DFT results

crystal & symmetry & theory & result \\
\hline
gadolinium cobalt aluminum germanide (Gd3CoAl3Ge2) & P-62m, no. 189 & r2SCAN meta-GGA & bulk modulus K 91 GPa \\
vanadium chromium boride (V2CrB6) & P6/mmm, no. 191 & r2SCAN meta-GGA & logarithmic derivative of the magnetic moment with respect to volume 2.38; bulk modulus B 267 GPa \\